CuAu-ordered In0.5Ga0.5Sb by HSEsol → average volume per atom 30.9 Å³/atom
orthorhombic Rb5O2F(110) (Cmcm, orthorhombic) by DFT-r2SCAN → IP 1.83 eV
orthorhombic Cd2SrO3 (Immm, orthorhombic) by DFT-HSE06 → calculated smallest direct gap 2.04 eV, calculated SOC-corrected band gap 1.32 eV
orthorhombic GeO (P212121, orthorhombic) by DFT-HSE06 → calculated bandgap 1.67 eV
triclinic CuGd3O6 (P-1, triclinic) by DFT-r2SCAN → B_0 141 GPa
hexagonal Ga3ZnCa2 (P-6m2, hexagonal) by DFT-r2SCAN → intermediate-to-maximum principal plasma frequency ratio 0.69, fraction of incident solar radiation absorbed by a flat surface 37 %, visible light transmission (VLT) at 200 nm film thickness 0.00 %, −Re(ε)/Im(ε) at a wavelength of 555 nm 0.38, 555 nm reflectivity 68 %, absolute reflectance anisotropy between polarizations at 555 nm 1 points
tetragonal WSc2O6 (P42/mnm, tetragonal) by Boltzmann equation in r²SCAN → proportion of κ_L due to wave-like phonon tunnelling at room temperature (Boltzmann equation, r2SCAN) 6.16 %, r2SCAN Boltzmann-transport lattice thermal conductivity anisotropy (highest/lowest direction) at room temperature 1.09, minimum over directions of the r2SCAN lattice thermal conductivity (LTC) at room temperature 9.60 W/m·K, average frequency-normalised phonon linewidth at room temperature (Boltzmann transport, r2SCAN) 2.29 %, directionally averaged lattice thermal conductivity κ_L at room temperature from the r2SCAN phonon BTE 10.15 W/m·K
tetragonal Zr5Si3(101) (I4/mcm, tetragonal) by DFT-r2SCAN → surface energy per unit area 1.83 J/m^2
orthorhombic ZnAs by r²SCAN+rVV10 → theoretical density 6.08 g/cc, signed distance to the hull of all other phases (positive above) 7 meV/atom, cohesive energy per atom 2.56 eV per atom
HfSnO4 (Pmma) by DFT-HSE06 → net magnetization 0.00 Bohr magnetons per atom
HfTiIr6 (P4/mmm) by DFT-r2SCAN → net magnetization 0.00 Bohr magnetons per atom
rhombohedral IrTe6I3 (R-3c, rhombohedral) by perturbation theory (r²SCAN) → high-frequency dielectric constant used as input to AMSET 12.4
tetragonal TlPd5P(111) (P4/mmm, tetragonal) by DFT-r2SCAN → surface energy per unit area 1.33 J/m^2
rhombohedral ordered Hg0.8Zn0.2S (R3m, rhombohedral), temperature: 300 by DFT-HSE06 → lattice thermal conductivity along the most conductive direction at room temperature from the Boltzmann transport equation with HSE06 1.35 W/m·K, Tr(κ_L)/3 of the isotope-pure crystal at room temperature from the phonon Boltzmann equation with HSE06 1.19 W/m·K, relative weight of the four-phonon channel in the scattering of phonons that carry heat, from HSE06-based Boltzmann transport at room temperature 39.0 %, Λ_50 at room temperature (phonon BTE, HSE06) 29.2 nm, aa component of the lattice thermal conductivity tensor at room temperature (phonon Boltzmann equation, DFT-HSE06) 1.35 W/m·K, lattice thermal conductivity along the b axis at room temperature from the Boltzmann transport equation with HSE06 1.35 W/m·K
monoclinic CdK4O3 (Cc, monoclinic) by DFT-r2SCAN → average volume per atom 22.0 Å³/atom
cubic Cu6GdO8I (Fm-3m, cubic), temperature: 300 by Boltzmann equation in PBEsol → mean relative phonon linewidth at room temperature (BTE, PBEsol) 1.10 %, coherence fraction κ_C/κ_L at room temperature (PBEsol, BTE) 3.00 %